DFT results

r2SCAN+rVV10 predicts that acetylacetone (enol) adsorbed on α-cristobalite SiO2(101) with 4.9 single silanols per nm² (molecular adsorbate, areal density 0.61 nm⁻²) (remark: this method missed its lab check) has an adsorption energy (negative if bound) of -1.01 eV.
vdW-DF2 gives RuO₄ adsorbed on TiN(111) terminated by a complete O layer on the sites of the next N layer (molecular adsorbate, areal density 1.08 nm⁻²) (remark: not checked against measurements; an idealized termination; a bond of the surface opens) an adsorption energy (negative if bound) of -4.31 eV.
rev-vdW-DF2//r2SCAN+rVV10 predicts that W(CO)₆ adsorbate on hexagonal La₂O₃(0001) bearing 10.0 OH per nm² from hydroxylation (molecular adsorbate, areal density 0.83 nm⁻²) (remark: not checked against measurements; one of several forms of this termination; the surface is metastable, as it has a lower form; a bond of the surface opens) has an adsorption energy (negative if bound) of -1.24 eV.
rev-vdW-DF2 predicts that SiCl₄/Ir(111) (remark: this method missed its lab check) has an adsorption energy (negative if bound) of -0.47 eV and a formation energy (against HCl(g), SiH4(g) and H2(g)) of -3.63 eV.
rev-vdW-DF2//r2SCAN+rVV10 predicts that OH adsorbed on fluorinated monoclinic HfO2(001), with 7.6 bridging F per nm² (coverage 0.95 per nm², intact) (remark: not checked against measurements; one of several forms of this termination; the surface is metastable, as it has a lower form) has an adsorption energy (negative if bound) of -1.49 eV.
RPBE//rev-vdW-DF2 gives adsorbed MoI₄ on Si-terminated Mo₃Si(110) (remark: the same calculation in rev-vdW-DF2 missed its lab check) an adsorption energy (negative if bound) of -2.04 eV and a formation energy (against Mo(s), HI(g) and H2(g)) of -3.17 eV.
RPBE//rev-vdW-DF2 predicts that MoCp2Cl2 adsorbed on Mo(110) (remark: the same calculation in rev-vdW-DF2 missed its lab check; some starts fell apart, so it may be short-lived) has an adsorption energy (negative if bound) of -0.93 eV and a formation energy (against Mo(s), CH4(g), HCl(g) and H2(g)) of 11.63 eV.
HSE06-D3//r2SCAN+rVV10 predicts that aniline adsorbed on hydroxylated wurtzite ZnO(0001), with 5.6 bridging OH per nm² (molecular adsorbate, areal density 0.92 nm⁻²) (remark: not checked against measurements; the slab has an unscreened polarization field; a bond of the surface opens) has an adsorption energy (negative if bound) of -1.70 eV.
RPBE//rev-vdW-DF2 gives adsorbed CH₃I on Si-terminated CoSi₂(111) (remark: the same calculation in rev-vdW-DF2 missed its lab check) an adsorption energy (negative if bound) of 0.22 eV and a formation energy (against CH4(g), HI(g) and H2(g)) of 0.95 eV.
r2SCAN+rVV10//rev-vdW-DF2 gives CH₃CCH* on Si-terminated PtSi(011) (setting with b < a < c) (remark: the same calculation in rev-vdW-DF2 missed its lab check) an adsorption energy (negative if bound) of -2.55 eV and a formation energy (against CH4(g) and H2(g)) of 2.76 eV.
RPBE-D3//r2SCAN+rVV10 predicts that CH4 adsorbed on Si(111), with one Cl on each top Si atom (coverage 0.87 per nm², intact) (remark: not checked against measurements) has an adsorption energy (negative if bound) of -0.11 eV.
rev-vdW-DF2 predicts that imidazole adsorbed on bare RuO2(110) (molecular adsorbate, areal density 0.85 nm⁻²) (remark: the same calculation in r2SCAN+rVV10 missed its lab check) has an adsorption energy (negative if bound) of -2.07 eV.
ωB97M-V//r2SCAN+rVV10 gives Ta(NtBu)(NEt2)3 adsorbed on bare Ge(100), with buckled dimers (p(2×2)) (coverage 0.39 per nm², intact) (remark: the same calculation in r2SCAN+rVV10 missed its lab check) an adsorption energy (negative if bound) of -2.11 eV.
ωB97M-V//r2SCAN+rVV10 gives Zr(NMe2)4 adsorbed on hydroxylated α-Al2O3(0001), with 15.3 bridging OH per nm² (coverage 0.73 per nm², intact) (remark: not checked against measurements) an adsorption energy (negative if bound) of -1.50 eV.
RPBE-D3//r2SCAN+rVV10 gives AlMe2(OiPr) adsorbed on bare MgO(100) (molecular adsorbate, areal density 0.71 nm⁻²) (remark: not checked against measurements; counts from the monomer, though the vapour can be largely dimers) an adsorption energy (negative if bound) of -2.56 eV.
HSE06-D3//r2SCAN+rVV10 gives Al(NMe2)3 adsorbed on bare anatase TiO2(101) (coverage 0.86 per nm², intact) (remark: not checked against measurements; the gap nearly closes, so it's sensitive to the cell and method; counts from the monomer, though the vapour can be largely dimers; at best metastable, as a reacted form is lower in r2SCAN+rVV10) an adsorption energy (negative if bound) of -3.34 eV.